Computed values

Task: estimate the r2SCAN+rVV10 result for Zr(NEtMe)4 adsorbed on bare TiN(100) (coverage 0.56 per nm², intact).
Answer: shortest bond from adsorbate N to surface Ti 2.31 Å, shortest bond from adsorbate Zr to surface N 2.32 Å, largest change in Zr-N bond length on adsorption 0.169 Å, largest change in C-N bond length on adsorption 0.025 Å and largest change in C-H bond length on adsorption -0.014 Å